Calculated properties

crystal; symmetry; system; theory; result
cubic ordered Ta0.5Nb0.5; Pm-3m, cubic; pair: Nb Ta; PET-MAD, in a cluster expansion on structures that the potential relaxed and DFT didn't; "disordering temperature from a cluster expansion fitted to a machine-learning potential 69 K; temperature of complete disorder from a cluster expansion fitted to a machine-learned potential 77 K; antisite fraction at 1000 K from an MLIP-based cluster expansion 50 %; ordering energy from an MLIP-based cluster expansion 4 meV atom⁻¹"
tetragonal GeInLiPd4; P4/mmm, tetragonal; pair: In Li; PET-MAD, in a cluster expansion on structures that the potential relaxed and DFT didn't; "disordering temperature from a cluster expansion fitted to a machine-learning potential 3746 K; antisite fraction at 1000 K from an MLIP-based cluster expansion 0.0 %; ordering energy from an MLIP-based cluster expansion 65 meV atom⁻¹"